crystal & system & functional & remark & result \\
\hline
α-cristobalite SiO2(101) with 4.9 single silanols per nm² & reaction O-Ta(NMe2)4* + H → O-Ta(NMe2)3* + HNMe2 (ligand's removal by a hydrogen atom; following O-H* + Ta(NMe2)5 → O-Ta(NMe2)4* + HNMe2; the grafted Ta is bonded to one O of the surface), 1.63 nm² cell & transition-state theory on HSE06-D3(BJ)//r2SCAN+rVV10 with a ωB97M-V cluster correction & not checked against measurements; an electron probably moves on adsorption; the surface has already gained unpaired spins & base-10 logarithm of the rate constant (s⁻¹) at 100 °C, with the adsorbed state as the initial state 8.2; base-10 logarithm of the rate constant (s⁻¹) at 200 °C, with the adsorbed state as the initial state 9.3; base-10 logarithm of the rate constant (s⁻¹) at 300 °C, with the adsorbed state as the initial state 10.0; base-10 logarithm of the rate constant (s⁻¹) at 400 °C, with the adsorbed state as the initial state 10.5 \\
otherwise H-passivated Si(001)-2×1 surface & reaction SiH2CH3* + H* → SiH2* + CH4(g) (elimination from an adsorbed fragment; the group's CH3 leaves with the other site's H) at neighbouring atoms of two dimers in one row (Si-SiH2CH3 and Si-H), 2.36 nm² surface cell & transition-state theory on RPBE//r2SCAN+rVV10 & not checked against measurements & lg(k/s⁻¹) at 400 °C -9.0; lg(k/s⁻¹) at 600 °C -4.1; lg(k/s⁻¹) at 800 °C -0.9; lg(k/s⁻¹) at 1000 °C 1.2 \\